Simulation summary

hexagonal La2O3 (space group P-3m1), Ni on La's site, net spin 3 μB at charge 0 and 2 μB at charge -1 / DFT-r2SCAN (remark: this method missed its lab check) / (0/-) level relative to the valence band maximum: 1.40 eV / (0/-) level's depth below the conduction band minimum: 2.83 eV
atomic nitrogen incorporated interstitially just below the Al-terminated (100) facet of NiAl, weakest-bound of 3 N_ads per cell (4.5 nm⁻²) taken to its lowest-energy N_sub site ≤ 2.15 Å deep, the rest remaining N_ads / rev-vdW-DF2 / height of N relative to the top atomic plane of the clean surface: -0.76 Å / nearest-neighbor N–Al distance: 1.87 Å / nearest-neighbor N–Ni distance: 1.98 Å / r(N···N) to the closest other N in the layer: 3.03 Å / AIM atomic charge q_N: -2.03 e
Mg-substituted BAs (F-43m, B-site dopant fraction 6.25%, dopant concentration 2.3×10²¹ cm⁻³), neutral dopants in a periodic supercell, undoped r2SCAN lattice parameters, without SOC / HSE06 on r2SCAN geometries (remark: not checked against measurements; the mass is rough, as the band is strongly mixed) / v_doped/v_undoped (band velocity at the Fermi surface, supercell folding corrected): 0.90
fluorinated monoclinic ZrO2(-111), with 18.0 F per nm², reaction Zr(Me2amd)* + F* + H(Me2amd)(g) → Zr(Me2amd)2* + HF(g) (Me2amd = N,N'-dimethylacetamidinate) at a top Zr atom (originally bonded to 6 F; already out on the surface, 6.4 Å from its lattice site), in a rebuilt form of the surface, 1.33 nm² cell / r2SCAN+rVV10 (remark: not checked against measurements; includes a rearrangement of the surface; the last uptake includes an O atom's return to its site; the surface has many rebuilt forms, and lower ones may exist; the surface is metastable, as it has a lower form) / reaction energy ΔE for taking up the ligand: -0.36 eV